First-principles data

Within DFT-PBEsol, an aluminum dopant on a cobalt site (site 3 of 4) in CoFe in P4mm (1 in 16) is found to have a lattice parameter along the a axis of 2.802 Å, a cell parameter along the c axis of 11.23 Å, an average bond length at the dopant site (8 nearest neighbors) of 2.474 Å and a volume change per atom of 0.429 %.
P substituting for N in Ti2AlN in P63/mmc (1 in 8) was studied in DFT-r2SCAN, where its lattice parameter along the a axis equals 3.026 Å, its cell parameter along the c axis equals 13.67 Å, its average bond length at the dopant site (6 nearest neighbors) equals 2.252 Å and its volume change per atom equals 3.608 %.